DFT results

- N$_2$O adsorbed on the chlorine-terminated Si$_{0.5}$Ge$_{0.5}$(100) surface with a (2×1) dimer reconstruction and a single Cl on each dimer atom, 0.82 intact molecules per nm²: r²SCAN+rVV10 (remark: one random arrangement of the alloy; at best metastable, as a reacted form is lower in r2SCAN+rVV10) deformation energy of the surface 0.09 eV, deformation energy of the adsorbate 0.00 eV, interaction energy of the deformed adsorbate and surface -0.34 eV, nonlocal dispersion term of the adsorption energy -0.21 eV, zero-point energy change on adsorption 0.03 eV, highest harmonic wavenumber of the adsorbate 2357 cm-1
- metathesis reaction GeH$_3$CH$_2$CH$_3$ + Zn(C$_2$H$_5$)$_2$ → GeH$_2$(CH$_2$CH$_3$)$_2$ + ZnH(C$_2$H$_5$) in the gas phase: PBE0-D3(BJ)//ωB97X-D3(BJ) (remark: not checked against measurements) reaction enthalpy at 298 K -12.7 kJ/mol
- θ-alumina, vacancy-nitrogen pair (VAl–NO), charge -3, spin 1/2, on the Al site with 4 O at a mean 1.77 Å and the O site with 3 Al at a mean 1.83 Å, about Cs symmetry, nucleus: Al with 4 O at 1.76 to 1.83 Å, 2.47 Å from the atom with the most spin, mean of 2 alike: DD-PBE0 on HSE06 geometries (remark: the isotropic part lacks core polarization) isotropic ²⁷Al hyperfine coupling a -5.27 MHz, axial ²⁷Al hyperfine coupling b (A∥ = a + 2b) 0.66 MHz
- 4-layer GaSe in the AbbA-BaaB-AbbA-BaaB stacking order, anion positions in capital letters, lowest atomic plane first: r²SCAN+rVV10 (remark: not checked against measurements) mean electrostatic potential at layer 2's atoms minus layer 1's (from the bottom) 7.6 mV, electron transfer upward from layer 1 to layer 2 -0.04 ×10¹² cm⁻², mean electrostatic potential at layer 3's atoms minus layer 2's (from the bottom) 0.0 mV, electron transfer upward from layer 2 to layer 3 0.00 ×10¹² cm⁻², mean electrostatic potential at layer 4's atoms minus layer 3's (from the bottom) -7.6 mV, electron transfer upward from layer 3 to layer 4 0.04 ×10¹² cm⁻²
- unsupported 6-cation-layer (100) slab cleaved from ferroelectric o-HfO$_2$ (Pca21), polar axis along c, 2 O replaced by NH on each surface per 25 Å² cell: r²SCAN on r²SCAN+rVV10 geometries (remark: not checked against measurements; the bare film is only metastable) energy change from the bare film (per O replaced by NH, taking up NH3 and giving off H2O, negative if favorable) 1.111 eV
- amorphous mixed oxide of indium, gallium and zinc in the atomic proportions 2:1:2, 12 O atoms (those within 4 Å of the defect) at an O vacancy holding one H (charge +1; as H on metal; the missing O was bonded to 2 In and 1 Zn; nearest metals In at 2.0 Å, Zn at 2.1 Å, In at 2.1 Å, Zn at 2.9 Å and Ga at 3.6 Å): r²SCAN (remark: not checked against measurements; a learned potential made the glass; without the cell's charged background, about 0.2 eV higher per unit of positive charge) mean initial-state O 1s binding-energy shift (relative to the same atoms without the defect) 0.22 eV
- the reaction HCOOH* → CHOH* + O* on Ir(111) precovered with 1.9 acac per nm², 1.61 nm² cell, acac: acetylacetonate: RPBE//rev-vdW-DF2 activation barrier from the adsorbed reactant 1.09 eV, reverse activation barrier from the separately adsorbed products 0.78 eV
- amorphous In-Zn mixed oxide with a molar In-to-Zn ratio of 5:1, O atom (bonded to 4 In; 2.93 Å from the defect) at an O vacancy with one H 2.1 Å away (charge -1; as H on metal; the missing O was bonded to 3 In; the metals nearest to the vacant site are In at 1.7 Å, In at 1.8 Å, In at 2.2 Å, In at 3.6 Å and In at 3.9 Å): r²SCAN (remark: not checked against measurements; a learned potential made the glass; the structure isn't a minimum in HSE06; metals trap two of the electrons, and in HSE06 such forms are almost never as stable as charge +1; without the cell's charged background, about 0.2 eV higher per unit of positive charge; with the core hole its sign may differ) initial-state O 1s binding-energy shift (relative to its element's mean in the defect-free film) -0.19 eV, initial-state O 1s binding-energy shift (relative to the same atom without the defect) -0.10 eV
- SiO$_2$(101) (α-cristobalite, 4.9 single silanols/nm²), band of the C-H stretch of CH2 bonded to C and N (the 3rd highest in wavenumber of 3 such; 2 modes per cell) at the reacting site after the step O-H* + SiMe3(NC4H8) → O-SiMe2(NC4H8)* + CH4, A$_{cell}$ = 1.6 nm²: rev-vdW-DF2 (remark: the product may have lower forms) mean length of the stretching bonds 1.110 Å
- B2H6 adsorbed on bare Pd(111), coverage 0.95 per nm², intact: rev-vdW-DF2 (remark: at best metastable, as a reacted form is lower in r2SCAN+rVV10) shortest bond from adsorbate H to surface Pd 1.80 Å
- AlAs (F-43m) with 6.25% of the As atoms replaced by Se (1.4×10²¹ cm⁻³), neutral dopants in a periodic supercell, undoped r2SCAN lattice parameters, without SOC: TASK on r²SCAN geometries (remark: not checked against measurements) Fermi level above the conduction band edge (undoped host with as many electrons in rigid bands) 0.521 eV, density of states at the Fermi level (undoped host with as many electrons in rigid bands) 4.7e+21 per eV per cm³
- nickel monoaluminide (NiAl) (Pm$\bar{3}$m), hafnium diffusion by exchange with a vacancy, from substitutional Hf on the Ni sublattice plus an Ni vacancy, the most stable pair having Hf on an Al site: r²SCAN magnetic moment of Hf (at the transition state) 0 μB, relaxation volume (at the transition state) 18.2 Å³, shortest Hf-Ni distance (at the transition state) 2.40 Å, shortest Hf-Al distance (at the transition state) 2.73 Å
- As$_2$Se$_3$ in non-crystalline form, one CO molecule, at the migration bottleneck of one glass model, centred 2.23 Å from the nearest atom before gas insertion, tightest contact 3.00 Å from guest C to host Se: r²SCAN on r²SCAN+rVV10 geometries (remark: not checked against measurements; a learned potential made the glass; a lower path may be missing) barrier to permeation (highest point of the easiest path through the glass, relative to the free gas) 1.12 eV, barrier to diffusion (highest point of the easiest path through the glass, relative to the lowest site) 0.97 eV
- perovskite CaTiO$_3$ with 1 Ca replaced by Na and 1 Ti by Nb in a supercell of 8 formula units, stress-free P1 structure, one SQS configuration: r²SCAN+rVV10 (remark: not checked against measurements) effective coordination number of Na 7.3, largest displacement of Na from its ideal site 0.10 Å, mean bond length of Ti 1.950 Å, shortest bond of Ti 1.843 Å, effective coordination number of Ti 5.9, largest displacement of Ti from its ideal site 0.11 Å
- zinc telluride (ZnTe), chromium interstitial (Cr$_\text{i}$), chemical potentials referenced to the elemental phases: HSE06 (remark: a lower state may be missing; the guest may have taken a host atom's site; a hybrid suits this metal reservoir poorly; not checked against measurements) formation energy with Fermi level at valence band top (charge -1) 4.32 eV
- ditungsten nitride (W$_2$N) (I4$_1$/amd), freestanding 0.75 nm thick membrane with (101) surface orientation, made, 12-atomic-layer slab, W-terminated on both sides, each cut 0.94 Å above the next N/W layer, transport along [1$\bar{1}$$\bar{1}$] at 300 K: RPBE on rescaled r²SCAN geometries (remark: not checked against measurements; functionals differ widely on its moments) ballistic conductance per width (Fermi level shifted by -0.2 eV) 4.07 G₀/nm, ballistic conductance per width (Fermi level shifted by -0.1 eV) 4.24 G₀/nm, ballistic conductance per width (Fermi level shifted by +0.1 eV) 4.46 G₀/nm, ballistic conductance per width (Fermi level shifted by +0.2 eV) 3.34 G₀/nm
- decomposition of adsorbed CoCl$_2$ to adsorbed CoCl and adsorbed Cl on silicon-terminated CoSi$_2$(111) with 16.1 preadsorbed silicon atoms per square nanometer, lateral cell area: 1.12 nm²: harmonic transition-state theory on optB88-vdW//rev-vdW-DF2 (remark: the same calculation in rev-vdW-DF2 missed its lab check on clean surfaces' barriers; it may split as it lands) log10 of the forward rate constant in s⁻¹ (200 °C) 4.6, log10 of the forward rate constant in s⁻¹ (300 °C) 6.1, log10 of the forward rate constant in s⁻¹ (400 °C) 7.1
- amorphous In-Ga-Zn oxide (In:Ga:Zn = 10:1:1), O atom (bonded to 4 In; 3.59 Å from the defect) at interstitial H (charge +1; as a hydroxyl; nearest metals In at 2.5 Å, In at 2.6 Å, In at 2.6 Å, In at 2.7 Å and In at 3.2 Å): HSE06 on r²SCAN geometries (remark: such values missed their lab check; a learned potential made the glass) quadrupole coupling C_Q of ¹⁷O 2.00 MHz
- near-interfacial N_Si defect with H incorporated in HfO$_2$-on-Si(001), bottom interface Si(001)/HfO$_2$, no. 2, 8.2 Å on the Si side: HISS (remark: one site in one model; not checked against measurements) binding energy (positive if bound) relative to a free H atom (charge +1 before and after) 2.41 eV
- wurtzite GaN with Li on 12.5% of the cation sites and Zr on 25% of the cation sites, stress-free, one quasi-random Ga30Zr12Li6N48 cell, uniform polarization reversal through the layered hexagonal structure: LDA (remark: the same calculation in r2SCAN+rVV10 missed its lab check; real films switch at far lower fields) intrinsic coercive field from the path's steepest slope (forward) 13.1 MV/cm, intrinsic coercive field from the path's steepest slope (backward) 14.2 MV/cm
- α-GeTe (R3m), N on Te's site, with the pure elements as reservoirs: HSE06 (remark: not checked against measurements) formation energy with Fermi level at valence band top (charge -3) 2.68 eV
- a shorted capacitor of polar (Pca21) Hf0.5Zr0.5O2 (111) between Ru(0001) electrodes, 6 cation planes thick, ordered alloy, hcp Ru strained to fit the film, abrupt single-domain model, polarization counted from cubic fluorite, with V in place of all the outermost cations and 1/2 O added for each outermost cation at its top interface, polarized toward the top interface, at the interface that the polarization points away from: r²SCAN+rVV10 (remark: not checked against measurements; the film became distorted at an interface) distance from the film's outermost cations to the electrode's first plane 2.90 Å, buckling of the electrode's first plane 0.16 Å, Bader charge of the nearer half of the electrode 1.48 e/nm², mean Bader charge of the film's outermost O -1.24 e, greatest height of the film's O beyond its outermost cations 1.00 Å
- β-gallium oxide, beryllium-aluminum pair (BeGa–AlGa), charge +1, spin 1, on the Ga site with 4 O at a mean 1.84 Å and the Ga site with 6 O at a mean 2.00 Å, about C1 symmetry, nucleus: O with 3 Ga at 1.87 to 1.98 Å, 4.65 Å from the atom with the most spin: DD-PBE0 on HSE06 geometries isotropic ¹⁷O hyperfine coupling a -24.2 MHz, axial ¹⁷O hyperfine coupling b (A∥ = a + 2b) -17.5 MHz, quadrupole coupling eQVzz/h of ¹⁷O 1.74 MHz, net spin on the atom (in its Voronoi cell) 0.203 electrons
- wurtzite GaN (P63mc), Ca on Ga's site next to Fe on Ga's site, charge -1, spin 5/2, about Cs symmetry, nucleus: Ga with 4 N at 1.94 to 1.95 Å, 3.15 Å from the atom with the most spin, mean of 2 alike: HSE06 (remark: the isotropic part lacks core polarization) isotropic ⁶⁹Ga hyperfine coupling a 6.30 MHz, axial ⁶⁹Ga hyperfine coupling b (A∥ = a + 2b) 0.86 MHz
- atomic Cl adsorbed on Si-terminated tetragonal MoSi2(112) precovered with 5.6 I per nm², 1.24 nm² cell: r²SCAN+rVV10//rev-vdW-DF2 (remark: the same calculation in rev-vdW-DF2 missed its lab check on clean surfaces; the surface itself rearranges; the search may have missed a lower arrangement of the layer) adsorption energy (negative if bound) -3.11 eV, change in adsorption energy from the clean surface (positive if weaker) 0.77 eV
- amorphous In-Ga mixed oxide with a molar In-to-Ga ratio of 1:1, In atom (bonded to 5 O; 3.86 Å from the defect) at an O vacancy with one H 2.4 Å away (charge -1; as H on metal; the missing O was bonded to 1 In and 2 Ga; the metals nearest to the vacant site are Ga at 1.3 Å, In at 1.9 Å, Ga at 2.2 Å, Ga at 3.6 Å and In at 3.6 Å): r²SCAN (remark: not checked against measurements; a learned potential made the glass; metals trap two of the electrons, and in HSE06 such forms are almost never as stable as charge +1; without the cell's charged background, about 0.2 eV higher per unit of positive charge; with the core hole its sign may differ) initial-state In 1s binding-energy shift (relative to its element's mean in the defect-free film) -0.11 eV, initial-state In 1s binding-energy shift (relative to the same atom without the defect) 0.09 eV
- the reaction HCOOH* → COOH* + H* on Mo(110) precovered with 2.7 N(CH3)2 per nm², 1.12 nm² cell: r²SCAN+rVV10//rev-vdW-DF2 (remark: not checked against measurements) reaction energy (each species adsorbed separately) -0.74 eV
- hydroxylated cubic bixbyite Y$_2$O$_3$(111) (3.1 bridging OH/nm²), F atom (in C5HF6O2; bonded to C; one of 6 alike) of reacted hexafluoroacetylacetone (enol) (split into C5HF6O2 (on Y) and H (on O)), at a coverage of 0.52/nm²: HSE06 ΔSCF on r²SCAN+rVV10 geometries (remark: not checked against measurements; other products may be lower) core-level F 1s binding-energy shift (relative to F bonded to C in gaseous Hhfac, a mean over 6 such atoms) -1.53 eV
- cyclo[CH$_2$CHCHCH$_2$CHCHCHCH](ads) → cyclo[CCH$_2$CHCHCHCHCH$_2$CH](ads) + H(ads) over Al/Cu-terminated θ-CuAl$_2$(101): r²SCAN+rVV10//rev-vdW-DF2 (remark: not checked against measurements; the surface itself rearranges) reaction energy (each species adsorbed separately) -0.13 eV
- clean aluminum (111) surface, reaction CoCp(CO)2 → Co(C5H5)(CO)* + CO* (dissociative adsorption), lateral cell area of 1.10 nm²: rev-vdW-DF2//r²SCAN+rVV10 (remark: not checked against measurements) adsorption energy before reaction (negative if bound) -1.41 eV, reaction energy (from the separated reactants to the product) -0.65 eV, reaction energy (from the separated reactants to the product, at the best site found) -0.74 eV
- amorphous In-Ga mixed oxide with a molar In-to-Ga ratio of 2:1, O atom (bonded to 2 In and 1 Ga at 1.83 to 2.14 Å), quenched structure 4, no defects: LAK on r²SCAN geometries (remark: such values missed their lab check; a learned potential made the glass) quadrupole coupling C_Q of ¹⁷O 5.12 MHz
- silicon (Si), carbon-bismuth pair (C$_\text{i}$–Bi$_\text{Si}$), charge-state-specific ground-state geometry: r²SCAN relaxation volume (charge +1, Fermi level at the valence band top) 24.8 Å³, relaxation volume (charge +1, Fermi level at the conduction band bottom) 22.0 Å³, slope of the formation energy with tensile biaxial strain in the (001) plane (charge +1, Fermi level at the valence band top, minimum over orientations) -274 meV/%, slope of the formation energy with tensile biaxial strain in the (001) plane (charge +1, Fermi level at the valence band top, maximum over orientations) -21 meV/%, slope of the formation energy with tensile strain under uniaxial stress along [110] (charge +1, Fermi level at the valence band top, minimum over orientations) -151 meV/%, slope of the formation energy with tensile strain under uniaxial stress along [110] (charge +1, Fermi level at the valence band top, maximum over orientations) 30 meV/%